First-principles data

Q: What does r2SCAN+rVV10 give for PdPtAgH in P3m1, no. 156?
A: The formation energy from the elements is -0.01 eV/atom.

Q: What does r2SCAN+rVV10, from the optical spectrum give for Zr3Sb in Pm-3n?
A: The Drude plasma frequency is 4.16 eV.

Experiment gives BiOCl (P4/nmm) a band gap of 3.19 eV.
Task: estimate the HSE06 hybrid DFT result for tetragonal bismuth chloride oxide in P4/nmm, no. 129.
Answer: computed E_gap 3.60 eV

Task: estimate the DFT (PBE) result for gold(I) sulfate in C222, no. 21.
Answer: theoretical density 5.74 g/cm³, energy relative to competing phases 119 meV per atom and cohesive energy of the solid 3.70 eV/atom